First-principles data

- monoclinic Li$_3$Ba$_2$NbN$_4$ (0 0 1) in C2/c, slab thickness = 19.1 Å: r2SCAN+SOC VBM depth below vacuum 3.10 eV
- Ca2YZn3, (110) film, about 8 Å thick, with Ba for the outermost Ca: MS-B86bl (remark: doubtful) density of electronic states g(E) within roughly 0.2 eV on either side of the Fermi level 0.780 states/eV per atom
- tetragonal YGeS (1 0 0) in I4/mmm, slab thickness = 5.6 Å: DFT-LDA E$_{vac}$ − E$_F$ 4.39 eV
- Si8SeS3 in Cm: hybrid DFT (HSE06) (remark: doubtful: it includes the strain energy of another functional's geometry) mixing energy relative to Si$_2$Se and Si$_2$S in the Cmcm structure -0.139 meV per atom
- NaO in P63/mmc: hybrid DFT (HSE06) calculated E$_g$ 3.92 eV
- PtAg2Cu4 in R3m, (11-20) surface, 5.4 Å film: EAM (force field) surface energy γ 1.62 J/m2
- cubic ZrNbV$_4$ in F-43m: hybrid DFT (HSE06) density of electronic states g(E) within roughly 0.4 eV on either side of the Fermi level 1.218 states/eV per atom
- rhombohedral Ti$_2$Hf$_2$MoC$_5$ in R-3m, neutral vacant C site (next to 3 Hf and 3 Mo), 40-atom supercell, elemental reference states: DFT (PBEsol) defect formation energy 0.10 eV
- rhombohedral La$_8$GeSe$_4$S$_3$ in R-3m: hybrid DFT (HSE06) density of electronic states g(E) within roughly 0.4 eV on either side of the Fermi level 0.367 states/eV per atom, VRH shear modulus G 41.50 GPa, polycrystalline Young's modulus (Hill) 105.0 GPa, elastic stiffness c11 127.9 GPa, elastic stiffness c12 39.35 GPa, elastic stiffness c13 57.36 GPa
- tetragonal Ni$_6$SiS$_2$ (1 0 0) in I4mm, slab thickness = 3.5 Å: hybrid DFT (HSE06) calculated E$_g$ 0.00 eV
- triclinic Ag$_3$SbF$_{12}$ in P-1, neutral vacant F site (site 4 of 6), 32-atom supercell, elemental reference states: DFT-LDA (remark: doubtful: it includes the strain energy of another functional's geometry) defect formation energy 2.08 eV
- rhombohedral LiScPb$_2$O$_6$ in R3, In substitutional on Pb (site 1 of 2), doped with 25% indium: DFT (r2SCAN) unit-cell edge length a 5.436 Å, unit-cell parameter c 14.63 Å, avg. dopant–NN distance (6 neighbors) 2.175 Å, lattice volume change on a per-atom basis -0.594 %
- NiCu6Zn in P4/mmm, Pt substituting for Cu (site 1 of 2), 1 in 24: DFT (PBEsol) density of electronic states g(E) within roughly 0.4 eV on either side of the Fermi level 0.396 states/eV per atom
- MgY3Ir2RhZn2 in Amm2, (010) surface, 18.5 Å film: DFT (r2SCAN) density of electronic states g(E) within roughly 0.2 eV on either side of the Fermi level 0.423 states/eV per atom
- Sr2CaAu in Pnma, (100) surface, 11.9 Å film: MS-PBEl density of electronic states g(E) within roughly 0.2 eV on either side of the Fermi level 0.883 states/eV per atom
- tetragonal K$_4$Ru$_2$OCl$_{10}$ in I4/mmm, Se substitutional on Cl (1-fold site), 1/20 substitution: RS-DDH calculated largest eigenvalue gap in the neighborhood of the Fermi level 2.563 eV, calculated highest occupied to lowest unoccupied eigenvalue gap 2.563 eV, total spin moment per cell 1 μB, largest single-site spin moment (m$_{max}$) 1.119 μB
- orthorhombic ordered Cd$_{0.75}$Hg$_{0.25}$S$_{0.75}$Se$_{0.25}$ in Amm2, neutral Hg antisite on the Se site, calculated in a cell of 32 atoms: DFT-LDA total spin moment per cell 0.000 μB, largest single-site spin moment (m$_{max}$) 0.000 μB
- tetragonal LaNiGeN (1 0 0) in P4/nmm, slab thickness = 7.6 Å: DFT-LDA density of electronic states g(E) within roughly 0.2 eV on either side of the Fermi level 0.561 states/eV per atom
- orthorhombic HfPd$_2$Cu (1 0 0) in Pmmn, slab thickness = 4.5 Å: DFT (r2SCAN) density of electronic states g(E) within roughly 0.2 eV on either side of the Fermi level 0.422 states/eV per atom
- Al5P2AsSb2 in R3m, (11-20) surface, 8.2 Å film: GAM calculated E$_g$ 1.14 eV
- orthorhombic ordered CrSeCl$_{0.5}$I$_{0.5}$ in Pmm2, Br substitutional on I, 1/4 substitution: DFT-LDA (remark: doubtful: it includes the strain energy of another functional's geometry) energy of substitution -0.45 eV
- hexagonal Pd$_3$In (0001) in P6$_3$/mmc, slab thickness = 9.1 Å: HSE12 calculated E$_g$ 0.00 eV
- tetragonal MnAlSi (1 1 0) in I4mm, slab thickness = 10.6 Å: rVV10 E$_{vac}$ − E$_F$ 4.51 eV
- rhombohedral YScO$_2$ in R-3m: MACE-MPA-0 (machine-learned potential) formation energy -2.98 eV atom⁻¹